Computed values

compound & method & result \\
\hline
hexagonal rhenium(0001) grown on cubic beryllium selenide (111)B, fit 2 & r2SCAN+rVV10 & shortest distance across 2.35 Å; interface dipole 1.04 eV \\
Cmcm TiSi2(010) on Pnma GeS(001) & r2SCAN+rVV10 & shortest distance across 2.48 Å; interface dipole -0.558 eV \\
cubic copper(111) grown on monoclinic gallium oxide (100) & r2SCAN+rVV10 & shortest distance across 2.25 Å; interface dipole 0.479 eV \\
Im-3m Mo(111) on I4/mmm Ba4Sb2O(001) & r2SCAN+rVV10 & shortest distance across 2.88 Å; interface dipole 1.47 eV \\
cubic cobalt aluminide (110) grown on rhombohedral KSmS$_2$(0001), fit 2 & r2SCAN+rVV10 & shortest distance across 3.21 Å; interface dipole 2.62 eV \\
monoclinic tantalum triselenide (10-1) grown on hexagonal CaTa$_4$O$_{11}$(11-20) & r2SCAN+rVV10 & shortest distance across 2.90 Å \\
tetragonal yttrium pyrogermanate (001) grown on cubic cadmium telluride (100) & r2SCAN+rVV10 & shortest distance across 2.14 Å \\
cubic titanium nitride (100) grown on cubic cesium chloride (100), fit 2 & r2SCAN+rVV10 & shortest distance across 2.65 Å; interface dipole -0.176 eV \\
tetragonal tantalum dioxide (100) grown on trigonal aluminum arsenate (0001) & r2SCAN+rVV10 & shortest distance across 1.76 Å; interface dipole 0.981 eV \\
orthorhombic Ag$_3$Sn(001) grown on monoclinic lanthanum oxyorthosilicate (10-1) & r2SCAN+rVV10 & shortest distance across 2.16 Å; interface dipole 0.811 eV \\
tetragonal Sr$_3$Ti$_2$O$_7$(001) grown on cubic germanium(100) & r2SCAN+rVV10 & shortest distance across 1.95 Å; interface dipole -3.32 eV \\
cubic nickel monoaluminide (110) grown on tetragonal silver aluminum telluride (110), fit 2 & r2SCAN+rVV10 & shortest distance across 2.38 Å; interface dipole 0.485 eV \\
cubic scandium trialuminide (100) grown on tetragonal hafnium oxide (001) & r2SCAN+rVV10 & shortest distance across 1.81 Å; interface dipole 0.138 eV \\
tetragonal ruthenium dioxide (110) grown on trigonal GST(0001) & r2SCAN+rVV10 & shortest distance across 2.37 Å; interface dipole 0.818 eV \\
tetragonal ruthenium dioxide (100) grown on orthorhombic thallium fluoride (100) & r2SCAN+rVV10 & shortest distance across 2.80 Å; interface dipole 0.788 eV \\
Fm-3m ScSb(100) on Ia-3d Y3Al5O12(100) & r2SCAN+rVV10 & shortest distance across 1.92 Å; interface dipole 0.931 eV \\
hexagonal rhenium(10-10) grown on tetragonal Sr$_3$Ti$_2$O$_7$(001) & r2SCAN+rVV10 & shortest distance across 1.93 Å; interface dipole 3.39 eV \\
cubic gold(111) grown on tetragonal tin dioxide (100), fit 3 & r2SCAN+rVV10 & shortest distance across 2.28 Å; interface dipole -1.04 eV \\
hexagonal yttrium disilicide (10-11) grown on tetragonal InGaSb$_2$(100) [zincblende (110)] & r2SCAN+rVV10 & shortest distance across 2.45 Å; interface dipole -0.400 eV \\
Fm-3m Ca(100) on I-42d CuPN2(101) & r2SCAN+rVV10 & shortest distance across 2.24 Å; interface dipole -1.85 eV \\
hexagonal yttrium disilicide (10-10) grown on tetragonal AlGaAs$_2$(100) [zincblende (110)], fit 3 & r2SCAN+rVV10 & shortest distance across 2.44 Å; interface dipole -0.384 eV \\
orthorhombic yttrium monosilicide (001) grown on tetragonal Sr$_2$ZnN$_2$(110) & r2SCAN+rVV10 & shortest distance across 1.87 Å; interface dipole 1.12 eV \\
cubic Ta$_3$Al$_2$C(110) grown on rhombohedral RbDyS$_2$(0001) & r2SCAN+rVV10 & shortest distance across 3.31 Å; interface dipole 2.47 eV \\
cubic silver(111) grown on rhombohedral copper gallium oxide (11-20), fit 3 & r2SCAN+rVV10 & shortest distance across 2.46 Å; interface dipole 0.148 eV \\